Simulation summary

## Sc2Cr3Si4 in P41212, #92
r²SCAN results
elastic constant (C11): 231 GPa
elastic constant (C12): 55.1 GPa
elastic constant (C13): 35.7 GPa
elastic constant (C33): 269 GPa
elastic constant (C44): 93.6 GPa
elastic constant (C66): 132 GPa